Calculated properties

SnHf2SiO8 in P-1, triclinic was studied in PBE, where its enthalpy of mixing ΔH_mix from the C2/m end members SnSi3O8 and SnHf3O8 equals 61.80 meV per atom and its reciprocal of the direction-averaged inverse hole effective mass equals 2.068 mₑ.